DFT results

Formula; System; Theory; Remark; C_Q (e²qQ/h) of ²H [MHz]; EFG asymmetry parameter η
amorphous InGaZnO4; "H atom (neighbours Ga at 1.61 Å (which has 4 O), In at 1.98 Å (5 O); nearest O at 2.45 and 2.50 Å) at an O vacancy holding one H (charge -1; as H on metal; the missing O was bonded to 2 In, 1 Ga and 1 Zn; nearest metals In at 2.1 Å, Ga at 2.1 Å, Zn at 2.2 Å, In at 2.3 Å and Zn at 3.3 Å)"; LAK on r2SCAN geometries; "such values missed their lab check, which had only other elements; a learned potential made the glass; it may ionize in a larger cell; metals trap two of the electrons, and in HSE06 such forms are almost never as stable as charge +1"; 0.065; 0.51